DFT results

cubic rubidium auride (RbAu) (Fm-3m), (100) facet / r2SCAN / IP: 5.09 eV
orthorhombic Fe11O16 (C2221) / r²SCAN+U / site magnetic moment (max.): 3.94 μB / magnetization: 0.55 T / energy change from FM to the most stable non-FM ordering: -252 meV per magnetic atom